Calculations on Co2Pt4AuCu intermetallic (#99) with r2SCAN yield a density of states within about 0.2 eV of the Fermi level of 0.728 states/eV per atom, a spin polarisation near the Fermi level of -50.86 % and a largest spin moment on one atom of 2.232 μB.

With r2SCAN+SOC, we obtain for Ti3Rh (Cmcm) a density of states within about 0.2 eV of the Fermi level of 0.836 states/eV per atom.

Experiment gives FeTe (P4/nmm) an ordered moment of 2 μB (for Fe, approximate value, slight excess Fe, neutron diffraction). Calculations on FeTe (P63/mmc) with LDA yield a density of states within about 0.2 eV of the Fermi level of 1.203 states/eV per atom, a mean Fermi velocity of 2.659 10⁵ m/s, a spin polarisation near the Fermi level of -46.34 % and a largest spin moment on one atom of 2.171 μB.

Calculations on HfGaB4 (hafnium gallium boride) (#71) with v2-sregTM yield a density of states within about 0.2 eV of the Fermi level of 0.188 states/eV per atom.

Calculations on TiVO4 (I-4m2) with PBEsol yield a density of states within about 0.2 eV of the Fermi level of 0.516 states/eV per atom, a spin polarisation near the Fermi level of 89.13 % and a largest spin moment on one atom of 0.900 μB.

Calculations on RuNi5 intermetallic (#38) ((010) plane strained biaxially by +3.6%) with PBEsol yield a density of states within about 0.2 eV of the Fermi level of 1.745 states/eV per atom, a spin polarisation near the Fermi level of -52.10 %, a largest spin moment on one atom of 0.782 μB, an energy relative to the unstrained cell of 33.21 meV/atom and a mean in-plane stress, positive in tension of 13.22 GPa.

Calculations on AlZrSc5Sn intermetallic (#38) (constrained to the MgZrSc5Sn lattice) with PBEsol yield a density of states within about 0.2 eV of the Fermi level of 1.635 states/eV per atom.

With rev-vdW-DF2, we obtain for V2N (vanadium nitride) (#136) a density of states within about 0.2 eV of the Fermi level of 0.902 states/eV per atom.

With HSE06, we obtain for W2SnTe4Se2 (#156) a density of states within about 0.2 eV of the Fermi level of 0.069 states/eV per atom.

Calculations on MoZrW2C4 (P2/m) with OFR2 yield a density of states within about 0.2 eV of the Fermi level of 0.469 states/eV per atom.

With vdW-DF, we obtain for Ru5Ir intermetallic (#65) a density of states within about 0.2 eV of the Fermi level of 0.997 states/eV per atom.

With HSE12, we obtain for δ-Pd2Al3 (#164) (under +3.38% shear between [0001] and [11-20]) a density of states within about 0.2 eV of the Fermi level of 0.183 states/eV per atom.

With LDA, we obtain for TaMo2Si2C5 (#156) a density of states within about 0.2 eV of the Fermi level of 0.460 states/eV per atom.

Calculations on SrMgAl4 intermetallic (#191) with HSE06 yield a density of states within about 0.2 eV of the Fermi level of 0.416 states/eV per atom.

Calculations on Ge2Si2C (#44) ((100) plane strained biaxially by -2.4%) with PBEsol yield a density of states within about 0.2 eV of the Fermi level of 0.089 states/eV per atom, an energy relative to the unstrained cell of 11.31 meV/atom and a mean in-plane stress, positive in tension of -4.550 GPa.

Calculations on Ti3Nb2Ru3 (Cmmm) (+1.5% shear strain between [010] and [100]) with PBEsol yield a density of states within about 0.2 eV of the Fermi level of 0.698 states/eV per atom, an energy relative to the unstrained cell of 0.726 meV/atom and a shear stress of 1.087 GPa.

Calculations on RhCo4NiGa2 intermetallic (#166) with PBEsol yield a density of states within about 0.2 eV of the Fermi level of 1.055 states/eV per atom, a spin polarisation near the Fermi level of -55.72 % and a largest spin moment on one atom of 1.265 μB.

With HSE06, we obtain for Ba2Mg6In intermetallic (#164) a density of states within about 0.2 eV of the Fermi level of 0.494 states/eV per atom, an elastic constant C11 of 35.67 GPa, an elastic constant C12 of 20.50 GPa, an elastic constant C13 of 23.66 GPa, an elastic constant C33 of 31.91 GPa and an elastic constant C44 of 12.43 GPa.

Calculations on HfFeNi6 intermetallic (#123) (+1% uniaxial strain parallel to [001]) with r2SCAN yield a density of states within about 0.2 eV of the Fermi level of 0.531 states/eV per atom, a spin polarisation near the Fermi level of -65.08 % and a largest spin moment on one atom of 3.274 μB.

With PBEsol, we obtain for RuNi3Cu4 intermetallic (#35) (under +2.25% shear between [010] and [100]) a density of states within about 0.2 eV of the Fermi level of 1.216 states/eV per atom, a spin polarisation near the Fermi level of -28.29 %, a largest spin moment on one atom of 0.324 μB, an energy relative to the unstrained cell of 2.279 meV/atom and a shear stress of 2.862 GPa.

Calculations on W3Pd2 (I4/mmm) (+3% biaxial strain in the (110) plane) with AM05 yield a density of states within about 0.2 eV of the Fermi level of 0.771 states/eV per atom.

With MS2, we obtain for MnAu2Sn intermetallic (#225) (-0.75% uniaxial strain parallel to [111]) a density of states within about 0.2 eV of the Fermi level of 0.263 states/eV per atom, a mean Fermi velocity of 9.002 10⁵ m/s, a spin polarisation near the Fermi level of -30.46 %, a largest spin moment on one atom of 3.981 μB, an energy relative to the unstrained cell of 0.287 meV/atom and a uniaxial stress, positive in tension of -0.777 GPa.

Calculations on La2Al2Ge (lanthanum aluminum germanide) (#63) with LAK yield a density of states within about 0.2 eV of the Fermi level of 0.673 states/eV per atom.

With r2SCAN, we obtain for BaLaFe2O6 (barium lanthanum iron oxide) (#123) a density of states within about 0.2 eV of the Fermi level of 0.235 states/eV per atom, a spin polarisation near the Fermi level of -12.78 % and a largest spin moment on one atom of 3.674 μB.